DFT results

compound	space group	system	method	remark	Ge 2p binding energy shift relative to defect-free bulk in the initial-state approximation (single atom 2.2 Å from the defect centre) [eV]	O 1s binding energy shift relative to defect-free bulk in the initial-state approximation (single atom 2.3 Å from the defect centre) [eV]	O 1s binding energy shift relative to defect-free bulk in the initial-state approximation (single atom 2.4 Å from the defect centre) [eV]	initial-state O 1s BE shift vs. pristine bulk (one atom at 2.6 Å from the defect center, lower-valued of 2 distinct environments there) [eV]	initial-state chemical shift of the oxygen 1s binding energy, referenced to the perfect lattice, for the atom with the higher value of 2 distinct kinds lying 2.6 Å from the centre of the defect [eV]	O 1s binding energy shift relative to defect-free bulk in the initial-state approximation (single atom 3.3 Å from the defect centre) [eV]
alpha-quartz germanium dioxide	#152	silicon–fluorine defect pair (Si_Ge–F_O), charge +1	r²SCAN	such values missed their lab check	1.33	0.88	1.00	0.19	0.84	0.20